{"formula": "Al2As4MgSn", "sg": "I-4", "xc": "r2SCAN+rVV10", "bulk modulus [GPa]": 66}
{"formula": "B2MgO6Ti", "sg": "R-3", "xc": "DFT-r2SCAN", "bulk modulus [GPa]": 158}
{"formula": "C6F12FeO6Sb2", "sg": "P4/mnc", "xc": "r2SCAN+U+rVV10", "calculated least direct gap [eV]": 5.53}
{"formula": "AuLi2", "sg": "Fm-3m", "xc": "DFT-PBEsol", "volume [Å³ per atom]": 19}